crystal & symmetry & case & theory & unit cell dimension a [Å] & cell length c [Å] & average of the 8 shortest interatomic distances from the doping site [Å] & atomic volume change ΔΩ/Ω_0 [%] \\
\hline
NbRu2Al & P4/mmm & Ga substituting for Al, 25% Ga & LDA & 3.067 & 5.992 & 2.619 & 0.136 \\